Simulation summary

formula	symmetry	case	lab value	method	remark	result
Ag4P3	P-1	no spin	-	r2SCAN+rVV10	-	volume 18.1 Å³/atom
Mn2Ti3N5	P4/mmm	-	-	r²SCAN	-	density 5.71 g/cm³; energy above competing phases 4 meV/atom; cohesive energy 5.85 eV/atom; states at Fermi level 0.36 per eV per atom
Cr4Co3LuO12	Im-3	(111) facet	-	r²SCAN	may be polar	surface energy 1.73 J/m2
Na2CdOF2	I4/mmm	-	-	HSE	-	computed band gap 1.75 eV
BeLa2GeSiB	P63mc	(10-10) facet	-	GGA-PBEsol	-	work function 2.66 eV
NbFeAgLiO5	C2	-	-	LDA+U, by the generalised Bloch theorem	-	gain of a spin spiral over the lowest collinear order, by the generalised Bloch theorem 13.4 meV per magnetic atom; period of the spin spiral, by the generalised Bloch theorem 14 Å
chalcopyrite InAgS2	I-42d	-	band gap 1.9 eV (chalcopyrite)	r2SCANh	-	computed band gap 1.47 eV
BiIrO3	P21/c	no spin	-	r2SCAN+rVV10	-	computed band gap 0.00 eV
Pb2Sr	P-3m1	-	-	r2SCAN+rVV10	-	density 8.11 g/cm³; energy above competing phases 39 meV/atom; cohesive energy 3.23 eV/atom
Sn5In2V3	Amm2	-	-	r²SCAN	-	density 7.32 g/cm³; energy above competing phases 29 meV/atom; cohesive energy 3.57 eV/atom; states at Fermi level 0.28 per eV per atom
Ta3Bi5	P6/mmm	-	-	r2SCAN+rVV10	-	formation energy 0.25 eV/atom
CoZnO2	Pmn21	-	-	r2SCAN+U	-	bulk modulus 148 GPa
Th3Mo2Os5	P-6m2	-	-	r²SCAN	-	density 15.91 g/cm³; energy above competing phases 49 meV/atom; cohesive energy 7.14 eV/atom; states at Fermi level 0.95 per eV per atom
Mn5Nb2Ti3	R3m	-	-	r²SCAN	-	net magnetic moment 0.00 μB/atom
PdCuRb4S4	C2/m	-	-	r2SCAN+rVV10	-	bulk modulus 37 GPa
Ru27TaSi26	Pm-3m	-	-	r²SCAN	-	net magnetic moment 0.00 μB/atom
ScLaSr2O5	Pm	-	-	r²SCAN	-	formation energy -3.39 eV/atom
Nb2Ag2S5	P-3m1	-	-	r2SCAN+rVV10	-	density 5.45 g/cm³; energy above competing phases 105 meV/atom; cohesive energy 4.69 eV/atom; states at Fermi level 0.59 per eV per atom
VPtSbS6	P-1	-	-	r2SCAN+rVV10	-	formation energy -0.57 eV/atom
Al2GeSb2	Pmn21	-	-	r2SCAN+rVV10	-	volume 27.9 Å³/atom
Be6BaSi2P2	C2/m	-	-	r²SCAN	-	net magnetic moment 0.00 μB/atom
ZrAl2S5	I41/amd	-	-	r2SCAN+rVV10	-	volume 20.3 Å³/atom
CrPa2Si2	Immm	-	-	PET-OMat, harmonic, on a structure that the potential relaxed and DFT didn't	-	lowest optical phonon at Γ (negative if imaginary) by a learned potential 103 cm⁻¹; highest phonon at Γ without the LO shift by a learned potential 418 cm⁻¹; lowest phonon among the waves that double the cell (negative if imaginary) by a learned potential 63 cm⁻¹; most imaginary phonon (negative, or 0 if there is none) by a learned potential 0 cm⁻¹; top of the phonon spectrum by a learned potential 423 cm⁻¹; mean phonon frequency by a learned potential 205 cm⁻¹
Bi3Cs4O2F15	Pmm2	(100) facet	-	r²SCAN	perhaps lowered by a distortion	surface energy 0.08 J/m2
Mo3InF12	R-3	-	-	the RPA on formation and cohesion (on r2SCAN's orbitals)	-	cohesive energy by the RPA 4.30 eV per atom
MoHfO4	Pc	-	-	r2SCAN+U	-	volume 10.6 Å³/atom
GaInNi2O5	P-1	-	-	r2SCAN+U	-	formation energy -1.67 eV/atom
GaMnO3	Pnma	-	-	r²SCAN	-	shear modulus 85 GPa; Young's modulus 224 GPa
STAS (TaAl3Sr3Si2O14)	-	-	-	r²SCAN	-	volume 12.8 Å³/atom
InTiSrSi2	Pmn21	-	-	r²SCAN	-	volume 24.2 Å³/atom
Na3CrO4	Pnma	-	-	r2SCAN+U	-	formation energy -1.96 eV/atom
CuPd3Ni2	P4/mmm	-	-	r²SCAN	-	formation energy -0.01 eV/atom